Computed values

crystal  symmetry  system  method  remark  result
La3FeO6  No. 146  N atom occupying an O lattice site (N(O)) (next to 1 Fe), 16.7% N-doped  r²SCAN  -  computed widest DOS gap near the Fermi level E_F 1.516 eV; computed energy of the lowest unoccupied state relative to the highest occupied state 1.516 eV
InGaAl2N4  Pm  neutral N vacancy (next to 3 Al and 1 Ga), 32-atom cell  r²SCAN  -  mean radial displacement of the defect's first coordination shell (positive outward) 0.072 Å; maximum atomic displacement in the host lattice 0.135 Å
BaSnF4  P4/nmm  sheet, 1 layer  r²SCAN+rVV10  -  CBM depth below vacuum 1.4 eV
LuAuGe(11-20) slab  No. 186  film thickness 4.4 Å  r²SCAN  doubtful: it includes the strain energy of another functional's geometry  surface energy σ 1.3 J/m^2